First-principles data

Task: estimate the r²SCAN result for Bi replacing Ti (Bi_Ti) in anatase titania (space group I41/amd, no. 141) (net spin 1 μB at charge 0 and 0 μB at charge -1) (remark: one charge is never the lowest (negative U); the host also self-traps holes; such values missed their lab check).
Answer: PL FWHM (0 K, hole capture, initial charge -1) 0.51 eV

Task: estimate the r²SCAN result for a Zn atom (bonded to 4 O; 3.59 Å from the defect) at an O vacancy holding one H (charge +1; as H on metal; the missing O was bonded to 2 Ga and 1 Zn; nearest metals Ga at 1.8 Å, Zn at 2.0 Å, Ga at 3.1 Å, Ga at 3.5 Å and Zn at 3.6 Å) in amorphous Ga-Zn oxide (Ga:Zn = 1:1) (remark: such values missed their lab check; a learned potential made the glass).
Answer: nuclear quadrupole coupling constant C_Q of ⁶⁷Zn 22.4 MHz and EFG tensor asymmetry 0.69